Simulation summary

With r2SCAN, we obtain for the (001) surface plane of rock salt lead(II) selenide (Fm3̄m, No. 225) (12.4 Å thick film) a specific surface energy of 0.20 J/m2.
Calculations on tetragonal ordered Sc₀.₅In₀.₅N (I4₁/amd, No. 141) with MACE-MPA-0+D3(BJ) (machine-learned potential) yield an average volume per atom of 11.9 Å³/atom.
With LDA, we obtain for α-stannous oxide a density of states within about 0.2 eV of the Fermi energy of 0.059 states/eV per atom.
With rev-vdW-DF2, we obtain for S substituting for Se (next to 3 Hf) in HfTaSe4 (P-3m1) (1 in 16) a density of states within about 0.4 eV of the Fermi energy of 0.353 states/eV per atom.
Calculations on the (112̄0) surface plane of trigonal ordered In₀.₅Ga₀.₅Sb (P3m1, No. 156) (9.1 Å thick film) with PBE+D3 (remark: doubtful: it includes the strain energy of another functional's geometry) yield a specific surface energy of 0.44 J/m2.
With PBE+D3(BJ), we obtain for tetragonal ordered Zn₀.₇₅Cd₀.₂₅Se (I4̄2m, No. 121) an E_f of -0.45 eV/atom.
Calculations on InCu7O4 (C2/m) with LDA yield a calculated largest energy gap near the Fermi level of 0.543 eV and a calculated electronic gap between occupied and empty levels of 0.543 eV.
With PBEsol, we obtain for rhombohedral ordered In₀.₄Al₀.₆P₀.₈As₀.₂ (R3m, No. 160) an E_f of -0.38 eV/atom.
Calculations on the (100) surface plane of matlockite-type BaFI (6.9 Å thick film) with HSE06@PBE yield a calculated band gap of 4.09 eV.
Calculations on tetragonal AgKTe (P4/nmm, No. 129) with PET-OMAD-S (machine-learned potential) yield an average volume per atom of 29.2 Å³/atom.
Calculations on a sheet of orthorhombic Al₂CrMnO₄Cl₄ (Fmm2, No. 42) (2-layer stack) with vdW-DF-cx yield a magnetic moment per atom of 0.58 μ_B/atom.
With LDA, we obtain for a sheet of TlGaSeTe (R3m) (2 layers) (remark: doubtful) a work function φ of 4.74 eV.
Calculations on the (010) surface plane of monoclinic AlBNP (Cm, No. 8) (4.6 Å thick film) with PBE+D3(BJ) yield a density of states within about 0.2 eV of the Fermi energy of 0.300 states/eV per atom.
With MACE-MPA-0 (machine-learned potential), we obtain for rhombohedral TaSiC₂ (R3m, No. 160) an average volume per atom of 12.4 Å³/atom.
With r2SCAN, we obtain for the (112̄0) surface plane of rhombohedral GaInNAs (R3m, No. 160) (3.6 Å thick film) a ⟨dNN⟩ of 2.085 angstrom, an extent of the slab's atomic coordinates along the surface normal of 2.994 angstrom and a shortest interatomic distance d_min of 1.868 angstrom.
Calculations on the (110) surface plane of B2 FeCo (Pm3̄m, No. 221) (12.1 Å thick film) with r2SCAN yield a density of states within about 0.2 eV of the Fermi energy of 0.374 states/eV per atom, a spin polarisation near the Fermi level of -36.31 % and a maximum site-projected spin moment of 3.106 μB.
Calculations on Si-site Sb (site 3 of 3) in orthorhombic Ta₂Ti₃Si₃ (Ama2, No. 40) (1 in every 12 substituted) with r2SCAN yield a lattice constant a of 5.196 angstrom, a b of 7.559 angstrom, a c-axis lattice parameter of 12.97 angstrom, an average nearest-neighbor distance at the 11-coordinate dopant site of 2.847 angstrom and a lattice volume change on a per-atom basis of 1.869 %.
Calculations on a sheet of ordered BiSbSe₁.₅Te₁.₅ with PBEsol yield an average in-plane Young's modulus of the sheet of 56.23 N/m.
With PBE, we obtain for antiperovskite AgMn₃N (Pm3̄m, No. 221) a density of 7.408 g/cm³, a ⟨dNN⟩ of 2.169 angstrom and an average distance d_avg from Ag to the 12 nearest atoms of 2.832 angstrom.
Calculations on a neutral Cu-on-Ru antisite in RuCuAl4 (R-3m) (24-atom cell, from the pure elements) with BLYP (remark: doubtful: it includes the strain energy of another functional's geometry) yield an energy of formation of 0.49 eV.
With PBE, we obtain for O-site P (site 4 of 5) in monoclinic titanium orthosilicate (C2, No. 5) (1 in every 24 substituted) a calculated largest energy gap near the Fermi level of 1.425 eV and a calculated electronic gap between occupied and empty levels of 1.425 eV.
With r2SCAN, we obtain for the (110) surface plane of cubic AlCuCo (F4̄3m, No. 216) (9.8 Å thick film) (remark: doubtful: the cells may differ in a second way, such as a distortion that only some of them made, so their differences needn't come from the stated change) a work function φ of 4.07 eV.
Calculations on the (112̄0) surface plane of hexagonal OsMo (P6̄m2, No. 187) (5.5 Å thick film) with PBEsol yield a ⟨dNN⟩ of 2.561 angstrom, an extent of the slab's atomic coordinates along the surface normal of 3.921 angstrom and a shortest interatomic distance d_min of 2.549 angstrom.
With vdW-DF-C09, we obtain for the (100) surface plane of monoclinic ordered TiGe₀.₅Si₁.₅ (C2, No. 5) (8.5 Å thick film) (remark: doubtful: it includes the strain energy of another functional's geometry) a specific surface energy of 2.10 J/m2.